Computed values

crystal, system, theory, remark, shortest nonbonded distance from adsorbate Ge to surface H [Å], largest change in Ge-Cl bond length on adsorption [Å]
GeCl4 adsorption complex on Si0.5Ge0.5(100)-(2x1) at an hydrogen coverage of one atom per dimer atom, "adsorbed without dissociation, 0.82/nm²", r2SCAN+rVV10, "one random arrangement of the alloy; at best metastable, as a reacted form is lower in r2SCAN+rVV10", 3.06, 0.007